According to DFT (PBE), B6LiV2 (No. 191) has a formation enthalpy of -0.56 eV/atom.
Experiment gives O3SiSr (monoclinic, C2/c) a density of 3.65 g/cm³. At the r2SCAN meta-GGA level, O3SiSr (No. 33) shows a crystal density of 3.82 g cm⁻³, an energy above the lowest-energy combination of other phases of 47 meV/atom and a cohesive energy per atom of 6.22 eV/atom.
At the HSE06 hybrid DFT level, Bi2IO4Tl (No. 123) shows a computed direct gap E_g^dir of 2.69 eV.
At the HSE06 hybrid DFT level, Al3LuSe6 (No. 12) shows a computed bandgap of 1.77 eV.
At the r2SCAN, of the electrons alone, at long wavelengths level, L-FOSb shows an index of refraction (n) of 1.964 and a birefringence magnitude of 0.322.
According to HSE06 hybrid DFT, Ba3O6W (No. 148) has a formation enthalpy of -2.70 eV/atom.
At the HSE06 hybrid DFT level, PbBiO2F (Pm) shows a computed bandgap of 3.26 eV.
According to r2SCAN meta-GGA, Ce2Mn2Zn15 (R-3m) has a formation enthalpy of -0.25 eV/atom.